{"compound": "rhombohedral Ag3TaSeTe3", "space_group": "R3m", "method": "PBEsol", "crystallographic density D_x [g cm⁻³]": 7.864, "average nearest-neighbor distance ⟨d_NN⟩ [Å]": 2.645, "a [Å]": 12.07, "lattice parameter c [Å]": 4.853, "average distance from the Ag site to its 5 nearest neighbors [Å]": 2.889}
{"compound": "orthorhombic VW3O8", "space_group": "Imm2", "method": "r2SCAN", "crystallographic density D_x [g cm⁻³]": 9.314, "average nearest-neighbor distance ⟨d_NN⟩ [Å]": 1.952}
{"compound": "tetragonal Y5NiTe4", "space_group": "I4/m", "method": "PBEsol", "crystallographic density D_x [g cm⁻³]": 6.244, "average nearest-neighbor distance ⟨d_NN⟩ [Å]": 2.837, "a [Å]": 9.460, "lattice parameter c [Å]": 6.025, "average distance from the Te site to its 6 nearest neighbors [Å]": 3.080}
{"compound": "rhombohedral H6NiO3F3", "space_group": "R3m", "method": "PBEsol", "crystallographic density D_x [g cm⁻³]": 2.667, "average nearest-neighbor distance ⟨d_NN⟩ [Å]": 1.202, "average distance from the Ni site to its 6 nearest neighbors [Å]": 1.901}
{"compound": "orthorhombic In2CuVS4", "space_group": "Amm2", "method": "PBEsol", "crystallographic density D_x [g cm⁻³]": 4.486, "average nearest-neighbor distance ⟨d_NN⟩ [Å]": 2.346, "a [Å]": 3.949, "b-axis lattice constant [Å]": 7.312, "lattice parameter c [Å]": 12.11, "average distance from the V site to its 4 nearest neighbors [Å]": 2.234}
{"compound": "hexagonal Nb3Pt2", "space_group": "P63/mmc", "method": "PBEsol", "crystallographic density D_x [g cm⁻³]": 11.73, "average nearest-neighbor distance ⟨d_NN⟩ [Å]": 2.640, "a [Å]": 3.965, "lattice parameter c [Å]": 13.90, "mean radius of the first coordination shell around the niobium site [Å]": 2.723}
{"compound": "hexagonal Ta2Nb2MoP5", "space_group": "P-6m2", "system": "P-6m2 order with 7% unlike pairs", "method": "r2SCAN", "crystallographic density D_x [g cm⁻³]": 8.510, "average nearest-neighbor distance ⟨d_NN⟩ [Å]": 2.513, "a [Å]": 3.308, "lattice parameter c [Å]": 32.89}
{"compound": "CdMg2SSe2", "space_group": "Imm2", "method": "r2SCAN", "crystallographic density D_x [g cm⁻³]": 3.760, "average nearest-neighbor distance ⟨d_NN⟩ [Å]": 2.504, "a [Å]": 4.191, "b-axis lattice constant [Å]": 12.52, "lattice parameter c [Å]": 5.907, "average distance from the Mg site to its 4 nearest neighbors [Å]": 2.536}
{"compound": "tetragonal Ta3Pt2", "space_group": "I4/mmm", "method": "r2SCAN", "crystallographic density D_x [g cm⁻³]": 18.23, "average nearest-neighbor distance ⟨d_NN⟩ [Å]": 2.744, "a [Å]": 3.346, "lattice parameter c [Å]": 15.19, "average distance from the Pt site to its 14 nearest neighbors [Å]": 2.976}
{"compound": "monoclinic LaRuMnSi2", "space_group": "C2", "method": "r2SCAN", "crystallographic density D_x [g cm⁻³]": 6.471, "average nearest-neighbor distance ⟨d_NN⟩ [Å]": 2.564, "a [Å]": 5.925, "b-axis lattice constant [Å]": 17.46, "lattice parameter c [Å]": 5.993, "lattice parameter β (conventional cell) [deg]": 119.4}
{"compound": "Cs2LuInI6", "space_group": "P4/mmm", "system": "P4/mmm order with 67% unlike pairs", "method": "r2SCAN", "crystallographic density D_x [g cm⁻³]": 4.413, "average nearest-neighbor distance ⟨d_NN⟩ [Å]": 3.294}
{"compound": "cubic NaBaP", "space_group": "F-43m", "method": "HSE06", "crystallographic density D_x [g cm⁻³]": 3.253, "average nearest-neighbor distance ⟨d_NN⟩ [Å]": 3.165, "a [Å]": 7.310, "average distance from the Na site to its 4 nearest neighbors [Å]": 3.165}